DFT results

formula & symmetry & case & functional & result & experimental value \\
\hline
YRh₂B₂C & I4/mmm & under an applied pressure of 20 GPa & TM & density of states within about 0.2 eV of the Fermi level 0.312 states/eV per atom & - \\
B2 RhGa & - & - & r²SCAN+SOC & density of states within about 0.2 eV of the Fermi level 0.395 states/eV per atom & - \\
Heusler MnCo2Si & Fm-3m & - & M06-SX & density of states within about 0.2 eV of the Fermi level 0.233 states/eV per atom; spin polarisation near the Fermi level 18.73 %; largest spin moment on one atom 3.623 μB & ordered moment 3.6 μB (L21, for Mn) \\
LuMoFe & Imma & - & r2SCAN meta-GGA & density of states within about 0.2 eV of the Fermi level 0.837 states/eV per atom; spin polarisation near the Fermi level 9.84 %; largest spin moment on one atom 1.971 μB & - \\